Calculated properties

When CH₃N(CH₃)CH₂CH₂NCH₂ adsorbate on Ni₂Al₃(10-11), Al-terminated is calculated with detailed balance with unit sticking on r2SCAN+rVV10//rev-vdW-DF2 (remark: the same calculation in rev-vdW-DF2 missed its lab check on binding energies), the log10 of the thermal desorption rate constant k_des in s⁻¹ at 200 °C is -14.7, the log10 of the thermal desorption rate constant k_des in s⁻¹ at 300 °C is -8.6 and the log10 of the thermal desorption rate constant k_des in s⁻¹ at 400 °C is -4.4.
When Y_La in A-type lanthanum oxide (charge -1, spin 1/2, about Cs symmetry, nucleus: La with 7 O at 2.31 to 2.76 Å, 3.95 Å from the atom with the most spin, mean of 2 alike) is calculated with HSE06 (remark: hardly checked against measurements for such a metal; the defect's images may have set the spin's place; the orbital term is left out, and may be large; the isotropic part lacks core polarization), the ¹³⁹La isotropic hyperfine coupling constant is 15.6 MHz and the ¹³⁹La dipolar hyperfine term A_dip (A∥ = A_iso + 2A_dip) is 0.32 MHz.